Calculated properties

Formula  Symmetry  Method  Atomic volume [Å³/atom]
trigonal cesium gold arsenide (Cs2AuAs)  P3121  r²SCAN  40.0